First-principles data

sulvanite Cu3NbS4 [P-43m], (311) surface; DFT-r2SCAN (remark: may be polar); γ_surf 0.65 J/m^2
Fe2Gd2I [P6_3/mmc]; DFT-r2SCAN; average volume per atom 24.6 Å³ per atom